First-principles data

amorphous HfO₂ with 6.7 OH/nm², reaction O-H* + HfCp(NMe2)3 → O-Hf(C5H5)(NMe2)2* + HNMe2 (HfCp(NMe2)3 = (cyclopentadienyl)tris(dimethylamido)hafnium) at a full inhibitor layer of pyrrole (bound by pyrrole + OH* → C4H4N* + H2O; 3.3 per nm²), 1.19 nm² cell / r2SCAN+rVV10 (remark: one patch of a glass that a learned potential made) / q_Bader of the reacting O atom at the transition state: -1.24 e / q_Bader of the reacting H atom at the transition state: 0.56 e / q_Bader of the reacting Hf atom at the transition state: 2.37 e / q_Bader of the reacting N atom at the transition state: -1.24 e
amorphous SiO₂ with 4.1 OH/nm², reaction O-H* + Ru(tmm)(CO)3 → O-Ru(CO)3(tmm·H)* (Ru(tmm)(CO)3 = tricarbonyl(trimethylenemethane)ruthenium) at a full inhibitor layer of (dimethylamino)trimethylsilane (bound by SiMe3(NMe2) + H* → SiC3H9* + C2H7N; 2.8 per nm²), 1.45 nm² cell / r2SCAN+rVV10 (remark: an unconfirmed saddle; one patch of a glass that a learned potential made; the slab has a lower form) / q_Bader of the reacting O atom at the transition state: -1.52 e / q_Bader of the reacting H atom at the transition state: 0.28 e / q_Bader of the reacting Ru atom at the transition state: 0.98 e / q_Bader of the reacting C atom at the transition state: -0.18 e